BaLiAgGeSe4 (I-4), +3% uniaxial strain along [001], other dimensions held
functional: DFT (PBEsol)
remark: doubtful
mean electronic dielectric constant ε$_∞$: 7.036
isotropically averaged refractive index n(λ → ∞): 2.653

cubic Ba$_2$AlTaO$_6$ (No. 225)
functional: DFT (PBEsol)
mean electronic dielectric constant ε$_∞$: 4.712
isotropically averaged refractive index n(λ → ∞): 2.171
optical birefringence (extraordinary minus ordinary): 0.000

hexagonal InP (No. 186), under 10 GPa pressure
functional: DFT-LDA
remark: doubtful
mean electronic dielectric constant ε$_∞$: 9.910
experiment: InP (cubic, F-43m) at ambient pressure: electronic permittivity = 9.6

greenockite (CdS), +2% biaxial strain parallel to (0001)
functional: DFT (PBEsol)
remark: doubtful
mean electronic dielectric constant ε$_∞$: 6.321
isotropically averaged refractive index n(λ → ∞): 2.514
experiment: unstrained CdS (P63mc): electronic permittivity = 5.24; unstrained CdS (greenockite, P63mc): refractive index = 2.5

BSb (F-43m)
functional: DFT (PBEsol)
mean electronic dielectric constant ε$_∞$: 11.32
isotropically averaged refractive index n(λ → ∞): 3.365
optical birefringence (extraordinary minus ordinary): 0.000

In2AlP2As (Imm2), -2% uniaxial strain along [010]
functional: DFT (PBEsol)
remark: doubtful
mean electronic dielectric constant ε$_∞$: 10.83
isotropically averaged refractive index n(λ → ∞): 3.290

willemite-II Si$_3$N$_4$, under 2 GPa pressure
functional: DFT-LDA
mean electronic dielectric constant ε$_∞$: 4.679
experiment: Si3N4 (amorphous) at ambient pressure: electronic permittivity = 3.8

InAlN2 (R3m), at 1.5 GPa
functional: DFT (PBEsol)
remark: doubtful
mean electronic dielectric constant ε$_∞$: 6.576

zinc-blende AlP (F-43m)
functional: PBE+D3(BJ)
mean electronic dielectric constant ε$_∞$: 8.107
isotropically averaged refractive index n(λ → ∞): 2.847
optical birefringence (extraordinary minus ordinary): 0.000
experiment: electronic permittivity = 7.54, refractive index = 3.03 (near the band gap wavelength)

orthorhombic ordered Ge$_{0.5}$Si$_{0.5}$O$_2$ (No. 65), with the lattice vectors of SnSiO$_4$
functional: DFT (PBE)
remark: doubtful
mean electronic dielectric constant ε$_∞$: 4.883
isotropically averaged refractive index n(λ → ∞): 2.210

tetragonal Li$_2$HgSiTe$_4$ (No. 121)
functional: DFT (PBEsol)
remark: doubtful
mean electronic dielectric constant ε$_∞$: 9.000
isotropically averaged refractive index n(λ → ∞): 3.000

3C-AlN
functional: DFT (PBE)
mean electronic dielectric constant ε$_∞$: 4.596
experiment: electronic permittivity = 4.2 (zinc blende)